r²SCAN+rVV10 predicts that LaO6SbTi [P312, trigonal] has a mean electron mass of 1.15 electron masses.
DFT-r2SCAN gives BBa2H7 [P3m1, trigonal] a density of 3.70 g/cm³, an energy above competing phases of -25 meV/atom and a cohesive energy of 3.23 eV/atom.
DFT-r2SCAN predicts that BaOs2B2 [I4/mmm] has an energy of formation of -0.26 eV per atom.
r²SCAN+rVV10 predicts that CaTe [P63/mmc, hexagonal] has a net moment of 0.00 μB per atom.
DFT-r2SCAN gives CuLaSb2 [P4/nmm, tetragonal] a density of 7.35 g/cm³, a cohesive energy of 4.05 eV/atom and a states at Fermi level of 0.31 per eV per atom.
r²SCAN+rVV10 gives BaIrPt4Th4 [Cmcm, orthorhombic] a density of 13.55 g/cm³, an energy above competing phases of 8 meV/atom, a cohesive energy of 7.12 eV/atom and a states at Fermi level of 0.63 per eV per atom.
DFT-r2SCAN predicts that CdF8HgPb2 [P4/mmm, tetragonal] has a volume of 15.3 Å³ per atom.
DFT-r2SCAN gives Ni6SiSn2 [P-62m, hexagonal] a density of 8.67 g/cm³, an energy above competing phases of 86 meV/atom, a cohesive energy of 4.57 eV/atom and a states at Fermi level of 0.26 per eV per atom.
DFT-PBEsol gives mixed H/Br-terminated Si(111) (H:Br = 2:1) (remark: counted from the hydrogen-terminated face) an added surface stress of 0.0765 N/m.
DFT-r2SCAN gives BiNpO [P4/nmm, tetragonal] a density of 11.10 g/cm³, an energy above competing phases of 51 meV/atom, a cohesive energy of 5.26 eV/atom and a states at Fermi level of 0.21 per eV per atom.
DFT-r2SCAN predicts that CuKNb2S4 [P3m1, trigonal] has a net moment of 0.00 μB per atom.
BEEF-vdW predicts that AlO3Y [R-3c, rhombohedral] has a density of 5.22 g/cm³. As measured, AlO3Y (orthorhombic perovskite, Pnma) has a density of 5.35 g/cm³.